[HSE06 on r2SCAN geometries] F-43m AlAs host with zinc incorporated at 3.12% of the aluminum lattice positions (6.8×10²⁰ cm⁻³), non-SOC calculation, ordered array of neutral impurities, host at its undoped r2SCAN lattice constants (remark: not checked against measurements): hole Fermi energy measured down from the top of the valence band = 0.141 eV, Fermi level position below the conduction band minimum = 2.164 eV
[r2SCAN] c-indium oxide, Co(In) defect, 6-fold O-coordinated In site, mean distance 2.18 Å, total magnetic moment 3 μB for q = +1 and 4 μB for q = 0, metastable configuration for q = +1 (remark: a lower electronic state was found; the spin is unsure; such values missed their lab check): structural relaxation energy of the q = +1 state from the atomic positions of the q = 0 state = 0.71 eV, dimensionless Huang–Rhys coupling constant S for the defect relaxing in charge state +1 from its charge 0 geometry = 17, effective harmonic phonon energy of the q = +1 potential energy curve in the +1/0 configuration coordinate diagram = 35 meV, structural relaxation energy of the q = 0 state from the atomic positions of the q = +1 state = 0.97 eV, dimensionless Huang–Rhys coupling constant S for the defect relaxing in charge state 0 from its charge +1 geometry = 32, effective harmonic phonon energy of the q = 0 potential energy curve in the +1/0 configuration coordinate diagram = 26 meV
[transition-state theory on HSE06-D3(BJ)//r2SCAN+rVV10] otherwise clean GaP(110) surface, reaction AsH2* → AsH* + H* (decomposition of an adsorbed fragment; the group's H moves to a surface P atom that is three or more bonds from its site, and its As atom bonds to a surface P atom that is three or more bonds from its site) at two bonded surface atoms (Ga-AsH2 and P-H), calculated in a cell of 1.25 square nanometers (remark: r2SCAN+rVV10 missed its lab check on barriers; its electronic state is in doubt; the saddle may be that of another motion): log₁₀(k/s⁻¹) for barrier crossing at 400 °C = 1.5, log₁₀(k/s⁻¹) for barrier crossing at 550 °C = 3.6, log₁₀(k/s⁻¹) for barrier crossing at 700 °C = 5.0
[dielectric-dependent r2SCAN hybrid on r2SCAN geometries] aluminum antimonide (AlSb) in F4̄3m, cubic, Fe on Al's site at the Sb core of the 30° Shockley partial, Burgers vector 1/6⟨112⟩, line along ⟨110⟩, glide plane (111), core structure: glide set, with its core atoms paired along the line, one defect per 17.5 Å of line (remark: the same calculation in r2SCAN missed its lab check in Si; includes the potential of a charged line, which depends on the cell): binding energy to the dislocation in charge state -1 (positive = attractive) = 0.50 eV
[HISS] a-ZrO₂/a-SiO₂ interface with a nearby oxygen vacancy, at a depth of 1.4 Å in amorphous SiO₂ from interface 2, with 2 Si and 1 Zr nearest neighbors (remark: one site in one model; the same calculation in HSE06 missed its lab check): +2/0 CTL referenced to the VBM of amorphous ZrO₂ = 4.28 eV
[r2SCAN] tantalum disilicide (TaSi₂) in P6₂22, hexagonal, free-standing 1.13 nm thick (10-11) film, 29-layer slab, Si-terminated on both sides, outermost Si–Si interlayer spacing 0.67 Å before relaxation: density of states at the Fermi level = 0.438 states/(eV atom)
[r2SCAN ΔSCF on r2SCAN+rVV10 geometries] clean m-ZrO₂(1̄11), S atom (in ClOS; bonded to O and Cl, and to O of the surface) of reacted SOCl2 (split into ClOS (on O and Zr) and Cl (on Zr)), adsorption density 0.75 nm⁻² (remark: its lab check passed, but had no case like this; other products may be lower; less sure, as electrons probably drifted into a level that the hole pulls down): binding energy Eb of the sulfur 2p3/2 level with respect to the vacuum level of the surface without adsorbates (calibrated to one measured line) = 172.44 eV
[r2SCAN] a-In–Ga–Zn–O with cation ratio In:Ga:Zn = 3:2:1, O atom (bonded to 4 In; 2.63 Å from the defect) at an O vacancy (charge 0; the missing O was bonded to 4 In; nearest metals In at 1.7 Å, In at 2.1 Å, In at 2.1 Å, In at 2.3 Å and Ga at 3.3 Å) (remark: not checked against measurements; a learned potential made the glass; with the core hole its sign may differ): initial-state O 1s binding energy relative to the average for oxygen in the defect-free film = 0.02 eV, O 1s binding energy shift without final-state effects, relative to the same atom in the absence of the defect = 0.45 eV
[B3LYP-D4/C-PCM] TS2 of H₃PO₄-mediated Hf-N bond scission in aqueous solution for the HfF₃-NH₂ cluster (oxidised Hf nitride surface model), 3 further explicit waters, etchant at 1 mol/L, a path on which the metal first binds the new group; at this point: Hf-N breaks: Hf-N bond distance (bond to the leaving group) = 3.018 Å, magnitude of the imaginary wavenumber = 163 cm⁻¹
[LAK on r2SCAN geometries] α-Ga₂O₃ in space group R-3c with Ce on 1.56% of its Ga sites, N(Ce) = 6.5×10²⁰ cm⁻³, non-SOC calculation, ordered array of neutral impurities, host at its undoped r2SCAN lattice constants (remark: not checked against measurements; dopant states pin the Fermi level, so the carrier count is an estimate): calculated mean energy of the in-gap dopant band (minority spin, VBM = 0) = 0.16 eV, calculated onset of the impurity band in the gap (minority spin, VBM set to zero) = 0.14 eV, calculated energy from the top of the valence band to the top of the minority-spin impurity band within the bandgap = 0.18 eV, filling fraction of the minority-spin dopant-induced band in the bandgap = 100 %, weight of the minority-spin in-gap impurity states on the Ce site = 7 %, in-gap IB weight on the NN atoms of Ce (minority spin, ↓) = 47 %
[HSE06 (relaxed in HSE06)] F-for-O substitution in amorphous In-Zn oxide with 1 In to every 2 Zn, at an O site originally bonded to Zn at 1.95 Å, In at 2.15 Å, In at 2.23 Å, Zn at 2.46 Å, In at 2.48 Å (remark: a learned potential made the glass; not checked against measurements; one site in one model; one of its charges may have a lower form): (+1/−1) level's depth below the conduction band minimum = -1.68 eV
[PBEsol] α-cristobalite SiO2(101) with 4.9 single silanols per nm², band of the O-H stretch of OH bonded to Si (one mode per cell) at the reacting site after the step Ge-O-H* + HfCl4 → Ge-O-HfCl3* + HCl (earlier: GeCl4 binds at O-H and loses Cl as HCl, then H2O replaces the grafted group's Cl with OH, releasing HCl (three times)), 1.6 nm² cell (remark: such values missed their lab check in r2SCAN+rVV10; the product may have lower forms): ν̃_harm = 3641 cm⁻¹
[r2SCAN on HSE06 geometries] aluminum nitride (AlN), nearest-neighbor Hᵢ–Zn(Al) pair, charge -1, spin 1/2, about Cs symmetry, nucleus: N with 4 Al at 1.88 to 1.91 Å, 2.33 Å from the atom with the most spin (remark: this charge is never the stable one; in a test radical the isotropic part was over 25% off the all-electron value): isotropic hyperfine parameter A_iso of ¹⁴N = 9.95 MHz, axial part b of the ¹⁴N hyperfine interaction (A∥ = a_iso + 2b) = 3.06 MHz
[PBEsol ΔSCF on r2SCAN+rVV10 geometries] bare TiN(100), Al atom (in CH3AlCl; bonded to C and Cl, and to N and Ti of the surface) of the adsorbed product of the step AlMe2Cl → AlMeCl* + Me*, coverage 0.86 per nm² (remark: its lab check passed, but had no case like this; the program warned about the relaxation's electronic state; its calibration, in a metal, may not carry over; the product may have lower forms): Al 2p3/2 BE (vs. EF, one-point calibration to experiment) = 72.95 eV
[HSE06 on r2SCAN+rVV10 geometries] 2H-MoTe2 (P63/mmc) with N on 6.25% of the Te sites (1.6×10²¹ cm⁻³), bulk layered crystal, periodic array of neutral dopants, at the undoped r2SCAN+rVV10 lattice, no spin-orbit coupling (remark: not checked against measurements): energy of the conduction valley at K relative to the band edge in the undoped host = 0.175 eV, depth of the valence valley at K below the valence band edge in the undoped host = 0.054 eV
[r2SCAN ΔSCF on r2SCAN+rVV10 geometries] clean CoSi₂(111) with the surface stacking sequence Si/Co/Si, Hf atom (bonded to 4 I, and to Co and 3 Si of the surface) of intact adsorbed HfI4, adsorption density 0.91 nm⁻² (remark: its lab check passed, but had no case like this; its calibration, in a metal, may not carry over; at best metastable, as a reacted form is lower; less sure for a transition metal in a compound): Hf 4f7/2 BE (vs. EF, one-point calibration to experiment) = 15.86 eV